formula & space group & case & theory & remark & E$_{surf}$ [J m-2] \\
\hline
LiMnSe2 & P-3m1 & (20-21) surface & r²SCAN & - & 0.36 \\
(120)-oriented B$_2$O$_4$Pb surface & Ama2 & - & r²SCAN & - & 0.54 \\
(010)-oriented BaBiO$_6$SrTa surface & Pc & - & r²SCAN & - & 0.70 \\
(10$\bar{1}$1)-oriented Ba$_4$CrMn$_4$O$_{32}$S$_7$ surface & P3 & - & r²SCAN+U & - & 0.45 \\
MnB13C & Ima2 & (110) surface & r²SCAN & - & 2.19 \\
(100)-oriented double perovskite NbO$_6$ScSr$_2$ surface & P2$_1$/c & - & r²SCAN & - & 1.32 \\
(111)-oriented HfTa surface & Cmmm & - & r²SCAN & - & 1.88 \\
(100)-oriented AlGaLi$_2$Te$_4$ surface & I$\bar{4}$ & - & r²SCAN+rVV10 & - & 0.56 \\
(301)-oriented Ir$_2$S$_3$Te surface & Pnma & - & r²SCAN+rVV10 & - & 0.90 \\
(021)-oriented Ni$_4$ScSi surface & Cccm & spin-paired calculation & r²SCAN & - & 2.10 \\
(01$\bar{1}$5)-oriented Ir$_3$OsY$_2$ surface & R$\bar{3}$m & - & r²SCAN & - & 2.19 \\
(10$\bar{1}$3)-oriented SSeW surface & P31c & - & r²SCAN+rVV10 & may be polar & 1.05 \\